{"compound": "β-ZrF4(100) carrying one extra ZrF4 formula unit", "system": "added Zr atom (originally bonded to 6 F) carrying 2 PMe3, 1.54 nm² surface cell", "method": "r²SCAN+rVV10", "remark": "a state may be metastable", "Bader charge on Zr [e]": 2.67, "total Bader charge of the ligands [e]": 0.46, "outward atomic displacement of Zr [angstrom]": 0.42, "shortest Zr–surface bond length [angstrom]": 2.08, "remaining surface coordination of the Zr atom, ligands excluded": 3}
{"compound": "(-111) surface of β-ZrF4", "system": "top Zr atom (originally bonded to 6 F) carrying 1 I (the surface has 1 F fewer), 1.80 nm² surface cell", "method": "r²SCAN+rVV10", "Bader charge on Zr [e]": 2.71, "outward atomic displacement of Zr [angstrom]": 0.02, "shortest Zr–surface bond length [angstrom]": 1.99, "remaining surface coordination of the Zr atom, ligands excluded": 5}